Simulation summary

initially clean AlN(10-10) after adsorption of 8.6 F atoms per nm² (0.93 nm² supercell) was studied in r2SCAN+rVV10 (remark: a rebuilt layer, which a real surface needn't reach; from a provisional projection), where its mean ICOHP of the intact Al–N back bonds before modification, for surface Al bonded to 1 F of the added atoms equals -5.99 eV and its average Al-N back-bond ICOHP after surface modification (unbroken bonds, surface Al with 1 added F) equals -5.94 eV.
CoCp(CO)2 adsorbed on Si-terminated CoSi2(111) was studied in rev-vdW-DF2 (remark: this method missed its lab check), where its adsorption energy (negative values indicate binding) equals -1.32 eV and its formation energy ΔEf with respect to solid cobalt and gaseous CH4, H2O and H2 equals 8.43 eV.
Within transition-state theory on ωB97M-V//r2SCAN+rVV10, the reaction O-H* + Hf(OtBu)4 → O-Hf(OtBu)3* + tBuOH (Hf(OtBu)4 = tetrakis(tert-butoxo)hafnium) at a full inhibitor layer of acetylacetone (enol) (bound by Hacac + OH* → C5H7O2* + H2O; 3.3 per nm²) on amorphous HfO2 with 6.7 OH per nm² (1.19 nm² cell, gas at 10 Pa) (remark: not checked against measurements; crowded by its periodic images; from a constrained structure, not a true saddle; one patch of a glass that a learned potential made; the final products' energy is unknown; with estimated vibrations) is found to have a log₁₀ of the net reaction rate per surface site (s⁻¹) at 150 °C, side reactions ignored of -44.4, a log₁₀ of the net reaction rate per surface site (s⁻¹) at 250 °C, side reactions ignored of -37.5 and a log₁₀ of the net reaction rate per surface site (s⁻¹) at 350 °C, side reactions ignored of -32.8.
Within optB88-vdW//r2SCAN+rVV10, PCl3 adsorbed on amorphous Si2N2O with 1.7 NH2, 3.4 OH and 3.4 NH per nm² (1.18 nm² cell) (remark: not checked against measurements; one patch of a glass that a learned potential made; the slab has a lower form) is found to have a molecular adsorption energy (negative if bound) of -0.67 eV.
an isolated B⁰–Bi⁰ atom pair (lowest-energy electronic solution found, vs. two non-interacting atoms) was studied in scalar-relativistic CCSD(T) (remark: not checked against measurements; lacks spin-orbit coupling, which matters here), where its interatomic potential energy U(r) at r = 0.8 Å equals 147.1 eV, its interatomic potential energy U(r) at r = 0.9 Å equals 92.19 eV, its interatomic potential energy U(r) at r = 1 Å equals 58.93 eV, its interatomic potential energy U(r) at r = 1.1 Å equals 37.91 eV, its interatomic potential energy U(r) at r = 1.2 Å equals 24.15 eV and its interatomic potential energy U(r) at r = 1.3 Å equals 14.94 eV.
the gas-phase reaction MoOCl4 + Si(NH2)(OSiH3)3 → MoO(NHSi(OSiH3)3)Cl3 + HCl (second reactant: a molecular model of an amino group on oxide; surface modeled: silicon oxynitride) was studied in ωB97X-D3(BJ), where its length of the newly formed H–Cl bond in the second product equals 1.28 Å and its Mayer bond index for the H-Cl bond formed in the second product equals 0.99.
Si migration by the interstitial mechanism in C (Fd-3m) (path: the lowest for long-range travel, charge 0) was studied in r2SCAN (remark: a change of spin could lower the barrier; this method missed its lab check), where its ΔP_min, lowest principal value of the transition-state elastic dipole tensor less the orientational average of the ground-state one (P > 0 for expansion) equals -41.2 eV, its middle eigenvalue of ΔP = P_saddle − ⟨P_ground state⟩, with ⟨ ⟩ the average over orientations (positive for lattice expansion) equals 4.1 eV and its ΔP_max, largest principal elastic dipole of the transition state after subtracting the orientation-averaged ground-state dipole (positive for dilatation of the crystal) equals 23.2 eV.
Within r2SCAN+rVV10//rev-vdW-DF2, the reaction Pt(acac)* → Pt* + acac* on Pt(111) (acac: acetylacetonate) (remark: the same calculation in rev-vdW-DF2 missed its lab check) is found to have an Ea from the adsorbed reactant of 0.67 eV.
Within ωB97M-V//r2SCAN+rVV10, the reaction Mo(cht)(CO)2* + H2 → Mo(cht)(CO)(H2)* + CO on amorphous Al2O3 with 7.2 OH per nm², carrying the product of Mo(cht)(CO)3 → Mo(cht)(CO)2* + CO (surface cell area 1.11 nm²) (remark: not checked against measurements; one patch of a glass that a learned potential made; the ligand could probably leave far faster unaided; the slab has a lower form) is found to have an ETS − EIS, with the adsorbed state as initial state (IS) of 1.57 eV and an energy of the transition state with respect to the separated reactants of 1.41 eV.
Within ωB97M-V/C-PCM//B3LYP-D4, acid hydrolysis of the Si–N bond in the silicon nitride cluster model SiF3-NHSiH3 by H3O⁺ in aqueous solution (with 3 extra explicit water molecules and 1 M etchant, via an associative route) (remark: this method missed its lab check; no saddle was found, so a constrained structure stands in for it; probably too high, as the hydronium must stay beside the bond) is found to have a free energy of the third transition state (Si-N bond breaking) with respect to the isolated reactants at 25 °C of 44.3 kJ/mol.
gaseous Te(vinyl)2 was studied in PBE0-D3(BJ), where its dipole moment μ equals 0.78 D, its highest occupied molecular orbital (HOMO) energy equals -5.84 eV, its calculated frontier orbital energy gap equals 5.03 eV, its ZPE equals 220.3 kJ/mol, its molar entropy under standard conditions of pressure, 298 K equals 357 J/(mol K) and its harmonic wavenumber of the strongest infrared band equals 1004 cm-1.
gaseous CoS (name: cobalt monosulfide) was studied in ωB97M-V//ωB97X-D3(BJ) (remark: a ground state's spin is unsure), where its Co-centred 4s character of the orbital holding the additional electron in the structurally relaxed anion equals 55 %, its S-centred 3p character of the orbital holding the additional electron in the structurally relaxed anion equals 18 %, its fraction of the relaxed anion's excess-electron orbital outside the occupied free-atom shells equals 21 % and its r_rms of the extra electron's orbital in the relaxed anion equals 2.1 Å.
Within r2SCAN on PBEsol geometries, randomly placed Hf vacancies in hafnium silicide (HfSi) (#62) (12% of Hf sites, equivalent to 6.2 per 100 total lattice sites) is found to have an approximate Hf share of the projected DOS at the Fermi level of 86 % and an approximate Si share of the projected DOS at the Fermi level of 14 %.
Within PBEsol, randomly placed P atoms on Si sites in nickel silicide (NiSi) (#62) (6% of Si sites, equivalent to 3.1 per 100 total lattice sites) is found to have a Fermi-level DOS per atom of 0.30 states/(eV atom).
Within PBEsol, the band of the symmetric Sn-H stretch of SnH3 bonded to Si (one mode per cell) at the reacting site after the step SnH4(g) → SnH3* + H* (at an adatom and the nearest rest atom (bare Si and bare Si)) on clean Si(111)-2×2 with adatoms (1.5 nm² surface cell) (remark: the product may have lower forms) is found to have a band position (harmonic approximation) of 1848 cm-1.
Within LAK on r2SCAN geometries, an O atom (bonded to 4 Zn; 2.98 Å from the defect) at interstitial H (charge -1; as H on metal; nearest metals Zn at 1.7 Å, Zn at 1.9 Å, Zn at 2.3 Å, Zn at 2.6 Å and Zn at 3.1 Å) in amorphous In-Zn-O with In:Zn = 1:5 (remark: such values missed their lab check; a learned potential made the glass; usually not the lowest form at this charge) is found to have a ¹⁷O C_Q of 2.44 MHz.
A V atom (in Cl2OV; bonded to O and 2 Cl, and to O of the surface) of the adsorbed product of the step O-H* + VOCl3 → O-VOCl2* + HCl on α-cristobalite SiO2(101) with 4.9 single silanols per nm² (coverage 0.61 per nm²) was studied in r2SCAN ΔSCF on r2SCAN+rVV10 geometries (remark: not checked against measurements; the product may have lower forms; less sure, as electrons probably drifted into a level that the hole pulls down; less sure for a transition metal in a compound), where its V 2p3/2 core-level shift relative to V bonded to O and 3 Cl in gas-phase VOCl3 equals -0.65 eV and its final-state (screening) part of the V 2p3/2 shift (relative to V bonded to O and 3 Cl in gaseous VOCl3) equals -0.83 eV.
Within HSE06, a substitutional W impurity at the Li site in ferroelectric LiTaO3 (#161) is found to have a d_min(W–O), q = +5 of 1.84 Å, a W off-site displacement, q = +5 of 0.16 Å, a d_min(W–O), q = +4 of 1.84 Å, a W off-site displacement, q = +4 of 0.18 Å, a d_min(W–O), q = +3 of 1.96 Å and a W off-site displacement, q = +3 of 0.20 Å.
Within PBE0-D3(BJ)//ωB97X-D3(BJ), gaseous HfCp(NH2)2 (name: diamido(cyclopentadienyl)hafnium) (remark: not checked against measurements) is found to have a first vertical ionization energy of 5.81 eV and an ionization energy (adiabatic) of 5.52 eV.
Within PBEsol, the solute Cu on the (110) surface of Mo (Im-3m) (unreconstructed, with the step along [1-11], on the vicinal (5 4 -1) surface with terraces 11.5 Å wide, one Cu per 8.1 Å of step, with Cu attached to the step as an adatom) is found to have a Δz above the unrelaxed step-edge atoms of -0.27 Å, an in-plane offset Δx from the unrelaxed step edge in the step-down direction of 2.39 Å and a closest Cu-Mo contact of 2.46 Å.
Within rev-vdW-DF2 on r2SCAN+rVV10 geometries, the reaction Si-H + H2O → Si-OH + H2 of one molecule with one Si-H bond in Si40C44H60 model of a-SiC:H at 42 at% H (at one bond of length 1.49 Å chosen for a low saddle-point energy, nearest-neighbour distances of the attacked Si 1.49 Å (H) and 1.85, 1.93, 1.97 Å (C), leaving H coordinated to 1 Si) (remark: barely checked against measurements; the glass is a bond-switching model; probably about 0.2 eV too low, to judge by coupled cluster on molecules) is found to have a transition state energy ETS (referenced to the free gas and pristine glass) of 1.19 eV and an activation energy relative to the molecule's lowest-energy state next to the bond of 1.35 eV.
Within r2SCAN, an O atom (bonded to 4 In; 2.76 Å from the defect) at an O vacancy holding one H (charge +1; as H on metal; the missing O was bonded to 2 In and 1 Ga; nearest metals In at 1.9 Å, In at 2.1 Å, Ga at 2.6 Å, Ga at 3.1 Å and Ga at 3.3 Å) in amorphous In-Ga-O with In:Ga = 2:1 (remark: not checked against measurements; a learned potential made the glass; without the cell's charged background, about 0.2 eV higher per unit of positive charge; with the core hole its sign may differ) is found to have an initial-state O 1s core-level shift (CLS) from the mean O binding energy in the defect-free film of -0.14 eV and an initial-state O 1s core-level binding energy shift relative to the same atom in the defect-free structure of -0.02 eV.
polar orthorhombic (Pca21) ZrO2 with Ni on 3.12% of the cation sites and compensating vacancies on 1.56% of the O sites (stress-free, one quasi-random Zr31NiO63 cell) was studied in HSE06, where its mean static relative permittivity at constant strain equals 24.4, its ε11^S (static, a = long axis) equals 20.6, its εb at fixed strain (static) equals 25.9 and its clamped static relative permittivity along the polar axis c equals 26.5.
an adlayer of CHC on Si-terminated TaSi2(10-12) (1.53 nm² cell) was studied in optB88-vdW//rev-vdW-DF2 (remark: not checked against measurements; the surface itself rearranges; lies above a mixture of thinner and denser layers in rev-vdW-DF2), where its average formation energy per adsorbate at a coverage of 7.9 nm⁻², relative to gas-phase CH4 and H2 equals 2.97 eV, its average formation energy per adsorbate at a coverage of 9.8 nm⁻², relative to gas-phase CH4 and H2 equals 3.15 eV and its average formation energy per adsorbate at a coverage of 10.5 nm⁻², relative to gas-phase CH4 and H2 equals 3.25 eV.
the Al(CH3CH(CH2)CH3)2(acac) adsorbate on the (Al,Rh)-terminated RhAl(110) slab (acac: acetylacetonate) was studied in detailed balance with unit sticking on r2SCAN+rVV10//rev-vdW-DF2 (remark: the same calculation in rev-vdW-DF2 missed its lab check on binding energies), where its desorption rate constant at 200 °C, log10(k/s⁻¹) equals -1.4, its desorption rate constant at 300 °C, log10(k/s⁻¹) equals 2.7 and its desorption rate constant at 400 °C, log10(k/s⁻¹) equals 5.4.
The 20 O atoms (those within 4 Å of the defect) at an O vacancy holding one H (charge -1; as H on metal; the missing O was bonded to 1 In, 1 Ga and 2 Zn; nearest metals In at 1.4 Å, In at 2.1 Å, In at 2.1 Å, Zn at 3.0 Å and Ga at 3.4 Å) in amorphous In-Ga-Zn oxide (In:Ga:Zn = 4:2:3) was studied in r2SCAN (remark: not checked against measurements; a learned potential made the glass; metals trap two of the electrons, and in HSE06 such forms are almost never as stable as charge +1; without the cell's charged background, about 0.2 eV higher per unit of positive charge), where its average O 1s XPS binding-energy shift (initial-state approximation, referenced to the same atoms without the defect) equals -0.15 eV.
Within PBE0-D3(BJ)//ωB97X-D3(BJ), the SiN⁻ + H dissociation channel of electron attachment to an isolated HNSi molecule (parent molecule: iminosilylene) (remark: not checked against measurements) is found to have a minimum energy thermochemically required for the reaction at 0 K of 2.56 eV.
the formation of NiHCl(PF3)3 from Ni(PF3)3 and HCl by gas-phase oxidative addition was studied in ωB97M-V//ωB97X-D3(BJ) (remark: this method missed its lab check on activation energies), where its Δ‡H at 298 K (singlet PES, referenced to separated reactants) equals 9.7 kJ/mol.
Within PBEsol, a SrTiO3–CaHfO3 perovskite superlattice with (111) orientation (1 and 1 cation planes in turn, stress-free, space group Pc, pseudocubic axes a ≤ b ≤ c, single domain at 0 K and fixed strain) (remark: the same calculation in r2SCAN+rVV10 missed its lab check; the cell is polar, so this may be a frozen ferroelectric's response; omits the quantum motion that keeps real SrTiO3 non-polar) is found to have an average static permittivity ⟨εs⟩ of 52.8, a static dielectric constant along the stacking direction of 51.8, a static k-value in the a direction of 57.1, a static permittivity in the b direction of 50.6 and a static dielectric tensor component εcc of 50.6.
Within RPBE ΔSCF on r2SCAN+rVV10 geometries, a C atom (bonded to 3 H and C; one of 2 alike) of intact adsorbed acetone on O(2×2)/Ru(0001) surface with hcp-site O at 1/4 ML coverage (surface coverage 0.99 nm⁻²) is found to have a binding energy of the C 1s photoemission line (zero at the Fermi level, calibrated using one measured line) of 284.95 eV.
Al–N(CH3)3 bond cleavage, Al(N(CH3)3)* → Al* + N(CH3)3*, on Al/Co-terminated CoAl (110) was studied in rev-vdW-DF2 (remark: this method puts whole depositions too far uphill), where its reaction energy with each species adsorbed separately equals 0.53 eV.
Within harmonic transition-state theory on RPBE//rev-vdW-DF2, the reaction Rh(EtCp)(cod)* + O* → Rh(cyclo[CCH2CH2CHCHCH2CH2CH])(EtCp)* + OH* on Rh(211) (cod: 1,5-cyclooctadiene) (remark: the barrier may be far too high, as the path may not begin at the reactant's lowest pose) is found to have a log₁₀(k1/s⁻¹), forward step, per site with θ = 1 for each adsorbed reactant, T = 200 °C of 1.8, a log₁₀(k1/s⁻¹), forward step, per site with θ = 1 for each adsorbed reactant, T = 300 °C of 3.6, a log₁₀(k1/s⁻¹), forward step, per site with θ = 1 for each adsorbed reactant, T = 400 °C of 4.9 and a 300 °C reverse rate constant per site at unit coverages, log10(k/s⁻¹) of -8.8.